1. Ga2 Os1 [No. 70], (001)-oriented surface, d_slab = 8.7 Å: DFT (PBEsol) surface energy 2.03 J/m²
2. Hf2 Ni1 Ta1 [No. 123], (110)-oriented surface, d_slab = 13.2 Å: vdW-DF3-opt1 (remark: doubtful: it includes the strain energy of another functional's geometry) surface energy 2.09 J/m²
3. Ca1 Mg1 Y1 Zn1 [No. 216], (110)-oriented surface, d_slab = 5.2 Å: r2SCAN meta-GGA surface energy 0.69 J/m²
4. Al1 Cu1 Se2 [No. 160], (11-20)-oriented surface, d_slab = 11.9 Å: r2SCAN meta-GGA surface energy 0.26 J/m²
5. As1 Ga6 P5 [No. 157], (10-10)-oriented surface, d_slab = 17.4 Å: HISS (remark: doubtful: it includes the strain energy of another functional's geometry) surface energy 0.83 J/m²
6. Ge1 Mg2 O6 Si1 [No. 14], (010)-oriented surface, d_slab = 7.6 Å: DFT (PBEsol) surface energy 1.50 J/m²
7. BaCaNi4Ge2 [P-6m2], (11-20) surface, 4.1 Å film: HSE12s (remark: doubtful: it includes the strain energy of another functional's geometry) surface energy 1.08 J/m²
8. ordered MgIn0.75Ga0.25 [No. 123], (110)-oriented surface, d_slab = 6.8 Å: HSE06 hybrid DFT (remark: doubtful: it includes the strain energy of another functional's geometry) surface energy 0.65 J/m²